Calculated properties

## diamond-cubic Ge in Fd-3m, Cr on Ge's site, at the measured lattice, charge -1, spin 3/2, about C3v symmetry, nucleus: Ge with 4 Ge at 2.45 to 2.46 Å, 3.97 Å from the atom with the most spin, mean of 6 alike
HSE results
remark: may be spin-contaminated; sensitive to the k-mesh; the isotropic part lacks core polarization
⁷³Ge principal hyperfine coupling constant of smallest magnitude: -0.84 MHz
⁷³Ge principal hyperfine coupling constant of intermediate magnitude: -1.72 MHz
⁷³Ge A-tensor eigenvalue of largest magnitude: -1.86 MHz

## alpha-aluminum oxide in No. 167, Ge_Al–Ge_Al, charge +1, spin 1/2, about C3 symmetry, nucleus: Ge with 3 O at 1.89 Å, part of the defect and with the most spin
HSE results
remark: this charge is never the stable one; the isotropic part lacks core polarization
⁷³Ge principal hyperfine coupling constant of smallest magnitude: -1556 MHz
⁷³Ge principal hyperfine coupling constant of intermediate magnitude: -1556 MHz
⁷³Ge A-tensor eigenvalue of largest magnitude: -1568 MHz

## α-quartz GeO2 in P3121, N on O's site next to Y on Ge's site, charge +1, spin 1/2, about C1 symmetry, nucleus: Ge with 3 O at 1.73 to 1.79 Å and 1 N at 1.89 Å, part of the defect, 1.89 Å from the atom with the most spin
HSE results
remark: a lower, rearranged state exists; the isotropic part lacks core polarization
⁷³Ge principal hyperfine coupling constant of smallest magnitude: 18.1 MHz
⁷³Ge principal hyperfine coupling constant of intermediate magnitude: 18.8 MHz
⁷³Ge A-tensor eigenvalue of largest magnitude: 20.1 MHz